First-principles data

* Sr3Cu2P4 (C2/m): r2SCAN meta-GGA V/N 22 Å³/atom
* Y6MgIn (P4/mmm): r2SCAN meta-GGA In quadrupolar coupling constant C<sub>Q</sub> (absolute value) 16.0 MHz, highest ν<sub>NQR</sub>(In) 2.66 MHz
* Ti3V2Mo3 (Immm): r2SCAN meta-GGA real permittivity ε′ at 633 nm -1.7, imaginary part of the relative permittivity at 633 nm 27
* Rb2TlTeS (P21/m): r2SCAN+rVV10 CIELAB lightness L* 48, a* value 1, CIELAB b* (+ yellow, − blue) -7, chroma C* 7